According to HISS, O vacancy in the vicinity of the a-Al2O3/a-ZrO2 interface (4.1 Å into the amorphous ZrO2 from interface 2, at a site bonded to 3 Zr) (remark: one site in one model; a metastable level in HSE06; the glass itself may hold the carrier; not converged with the cell's size; the same calculation in HSE06 missed its lab check) has a transition level above valence band of amorphous ZrO2 (+1/0) of 4.97 eV. At the HSE06 level, O vacancy in the vicinity of the a-SiO2/a-ZrO2 interface (2.7 Å into the amorphous ZrO2 from interface 1, at a site bonded to 3 Zr) (remark: one site in one model; the glass itself may hold the carrier; includes a wider rearrangement of the stack; not converged with the cell's size; a lower structure may be missing; this method missed its lab check) shows a transition level above valence band of amorphous ZrO2 (+2/+1) of 4.42 eV, a transition level below conduction band of amorphous ZrO2 (+2/+1) of 0.64 eV, a transition level above valence band of amorphous SiO2 (+2/+1) of 5.15 eV and a transition level below conduction band of amorphous SiO2 (+2/+1) of 2.32 eV.